Formula & Symmetry & Functional & Lowest optical phonon at the zone centre (negative if imaginary) [cm⁻¹] \\
\hline
Ni6AlSe2 & I4mm & PET-OMat-S (machine-learned potential) & 79.94 \\
SrPdTl & P$\bar{6}$2m, no. 189 & r2SCAN & 54.73 \\